Calculated properties

low-density non-crystalline InGaZnO4 (mass density 4.75 g/cm³), Ga atom (neighbours O at 1.79, 1.88 and 1.99 Å; H at 1.56 Å; nearest metal Ga at 3.02 Å; 1.56 Å from the defect) at interstitial H (charge -1; as H on metal; nearest metals Ga at 1.6 Å, Ga at 3.3 Å, Zn at 3.5 Å, Zn at 3.5 Å and Ga at 3.6 Å) / LAK ΔSCF on r2SCAN geometries (remark: not checked against measurements; a learned potential made the glass; usually not the lowest form at this charge; includes a lasting rearrangement of the glass; without the cell's charged background, about 0.2 eV higher per unit of positive charge) / EB(Ga 2p) − ⟨EB(Ga 2p, defect-free film)⟩ -0.77 eV
Mo(110)/BCC Ta(110) coincidence interface doped with Ti, one impurity atom per 0.63 nm², near-coincidence match of 9:8 surface cells, in-plane rotation 19.5°, misfit accommodated by straining the tantalum 1.1% and 1.1% / RPBE (remark: not checked against measurements; an idealized interface, with no sites tried inside the Ta; an atom of the conductor has entered the other material) / solute binding energy at the most stable site relative to a substitutional site in bulk Mo, negative if bound 0.12 eV
silicon (100) surface in the 2×1 reconstruction with one fluorine atom at each end of every dimer, etch step (*Ge)(*Si)SiF2 + HF(g) → (*Ge)SiF3 + *SiH (HF breaking the Si-Si back bond; once the site has reacted with 1 F2; Ge in place of one of the site's Si neighbours), A_cell = 1.18 nm² / RPBE//r2SCAN+rVV10 (remark: not checked against measurements) / adsorption energy E_ads before reaction (negative = exothermic) 0.09 eV / energy change on forming the product from the separated reactants -0.77 eV
gas-phase EI fragmentation pathway Mo(CO)(PF3) + e⁻ → [Mo(CO)]⁺ + PF3 + 2e⁻ / ωB97M-V//ωB97X-D3(BJ) (remark: not checked against measurements; a ground state's spin is unsure) / 0 K thermochemical threshold energy 7.58 eV
Os monovacancy on the Al termination of CsCl-type OsAl(100), ideal bulk truncation, energetically most favorable termination / DFT-r2SCAN (remark: not checked against measurements; uses lower magnetic states in which it wasn't relaxed) / E_f,eff (300 °C, stoichiometric bulk reference) 1.08 eV
(2×2)-O_hcp/Ru(0001) at θ_O = 0.25, N atom (in C2H6N; bonded to 2 C, and to Ru of the surface) of reacted Sn(NMe2)4 (split into C6H18N3Sn (on Ru) and C2H6N (on Ru)), at a coverage of 0.99/nm² / r2SCAN ΔSCF on r2SCAN+rVV10 geometries (remark: its lab check passed, but had no case like this; other products may be lower) / N 1s binding energy (referenced to the Fermi level, calibrated to one measured line) 397.28 eV
dried amorphous SiO2, with strained, exposed Si and 1.4 free OH per nm², C atom (in C6H16HfN2; bonded to 3 H and N; C-N 1.47 Å) of reacted Hf(NEtMe)4 (split into C6H16HfN2 (on O and Si) and 2 × C3H8N (on Si)), coverage 0.69 per nm² / r2SCAN+rVV10 (remark: one small patch, and a learned potential made the glass; the surface is metastable, as it has a lower form; other products may be lower) / shortest C–H bond length 1.08 Å / maximum bond distance r_max(C–H) 1.09 Å / vertical position with respect to the top non-H surface atom prior to adsorption -0.7 Å
O adatom on free-standing monolayer GaS / dielectric-dependent range-separated hybrid r2SCAN / stable defect charge q (EF = midgap) 0.00 e / upper end of the range of stable charges 0.00 e / smallest stable q (signed) -1 e